Simulation summary

## AgZnInSe3 (Cm)
the study of doping limits (r2SCAN+rVV10, against HSE06's band edges) results
n-type doping limit below the conduction-band bottom: 0.04 eV
p-type doping limit above the valence-band top: 0.09 eV

## chalcopyrite MgGeSb₂
the study of doping limits (r2SCAN+rVV10, against HSE06's band edges) results
n-type doping limit below the conduction-band bottom: 0.133 eV
p-type doping limit above the valence-band top: -0.10 eV

## BaW₂O₆ (C2/m)
the study of doping limits (r2SCAN, against HSE06's band edges) results
n-type doping limit below the conduction-band bottom: 0.03 eV
p-type doping limit above the valence-band top: 1.11 eV

## CuInS2 (Pna21)
the study of doping limits (r2SCAN, against HSE06's band edges) results
n-type doping limit below the conduction-band bottom: -0.21 eV
p-type doping limit above the valence-band top: -0.16 eV

## MgCdTeS (R3m)
the study of doping limits (r2SCAN+rVV10, against HSE06's band edges) results
n-type doping limit below the conduction-band bottom: -0.086 eV
p-type doping limit above the valence-band top: -0.63 eV

## LiZnCl₃ (Cmc2₁)
the study of doping limits (r2SCAN+rVV10, against HSE06's band edges) results
n-type doping limit below the conduction-band bottom: 1.75 eV
p-type doping limit above the valence-band top: 0.83 eV

## SmAg₃Se₃ (R3̄)
the study of doping limits (r2SCAN, against HSE06's band edges) results
n-type doping limit below the conduction-band bottom: 0.54 eV
p-type doping limit above the valence-band top: 0.31 eV

## zirconium trisulfide (P2₁/m)
the study of doping limits (r2SCAN+rVV10, against HSE06's band edges) results
n-type doping limit below the conduction-band bottom: -0.71 eV
p-type doping limit above the valence-band top: -0.38 eV

## Ag₂InGaS₄ (I4̄)
the study of doping limits (r2SCAN, against HSE06's band edges) results
n-type doping limit below the conduction-band bottom: 0.18 eV

## AgPS (Pnma)
the study of doping limits (r2SCAN, against HSE06's band edges) results
n-type doping limit below the conduction-band bottom: 0.06 eV
p-type doping limit above the valence-band top: -0.71 eV

## Li₂HgSnTe₄ (I4̄2m)
the study of doping limits (r2SCAN, against HSE06's band edges) results
n-type doping limit below the conduction-band bottom: 0.06 eV
p-type doping limit above the valence-band top: 0.61 eV

## BaCdO₂ (Pnma)
the study of doping limits (r2SCAN, against HSE06's band edges) results
n-type doping limit below the conduction-band bottom: -0.61 eV
p-type doping limit above the valence-band top: 0.41 eV